Calculated properties

According to DFT (r2SCAN), BiNbNiSe₃ [P2₁/m, monoclinic] has a reflectance (450 nm) of 38 %, a reflectance (550 nm) of 42 %, a reflectance (633 nm) of 44 % and a reflectance (650 nm) of 43 %.
At the DFT (r2SCAN) level, MoRhPt [I4mm, tetragonal] shows a reflectance (450 nm) of 67 %, a reflectance (550 nm) of 70 %, a reflectance (633 nm) of 70 % and a reflectance (650 nm) of 71 %.
At the DFT (r2SCAN) level, AgSc₂S₄ [Fd-3m, cubic] shows a reflectance (450 nm) of 21 %, a reflectance (550 nm) of 15 %, a reflectance (633 nm) of 11 % and a reflectance (650 nm) of 11 %.
According to DFT (r2SCAN), La₂Ni₂Ag₃ [C2/m, monoclinic] has a reflectance (450 nm) of 56 %, a reflectance (550 nm) of 56 %, a reflectance (633 nm) of 56 % and a reflectance (650 nm) of 57 %.
According to DFT (r2SCAN), LaAgIn [Imm2, orthorhombic] has a reflectance (450 nm) of 46 %, a reflectance (550 nm) of 57 %, a reflectance (633 nm) of 57 % and a reflectance (650 nm) of 57 %.
At the DFT (r2SCAN) level, BaNi₃Si₂ [C2/m, monoclinic] shows a reflectance (450 nm) of 43 %, a reflectance (550 nm) of 51 %, a reflectance (633 nm) of 56 % and a reflectance (650 nm) of 57 %.
At the r2SCAN+rVV10 level, La4AsP2O [Cmcm] shows a reflectance (450 nm) of 31 %, a reflectance (550 nm) of 32 %, a reflectance (633 nm) of 30 % and a reflectance (650 nm) of 30 %.
At the DFT (r2SCAN) level, LaPdIn [Pnma, orthorhombic] shows a reflectance (450 nm) of 49 %, a reflectance (550 nm) of 53 %, a reflectance (633 nm) of 54 % and a reflectance (650 nm) of 55 %.
At the DFT (r2SCAN) level, La₂AlSn [Amm2, orthorhombic] shows a reflectance (450 nm) of 48 %, a reflectance (550 nm) of 48 %, a reflectance (633 nm) of 45 % and a reflectance (650 nm) of 45 %.
According to DFT (r2SCAN), Zr₃Ru₂In [P4/mmm, tetragonal] has a reflectance (450 nm) of 50 %, a reflectance (550 nm) of 56 %, a reflectance (633 nm) of 57 % and a reflectance (650 nm) of 58 %.
According to DFT (r2SCAN), CaAu₃In₃ [Pmmn, orthorhombic] has a reflectance (450 nm) of 64 %, a reflectance (550 nm) of 59 %, a reflectance (633 nm) of 70 % and a reflectance (650 nm) of 72 %.
According to DFT (r2SCAN), AuTa₂S₄ [Imm2, orthorhombic] has a reflectance (450 nm) of 29 %, a reflectance (550 nm) of 27 %, a reflectance (633 nm) of 31 % and a reflectance (650 nm) of 32 %.